DFT-r2SCAN predicts that Tl2CdSnS4 (P4/nbm) has a formation energy of -0.56 eV per atom.
r²SCAN+D4 gives NO2 (R3m) a formation energy of -0.10 eV per atom.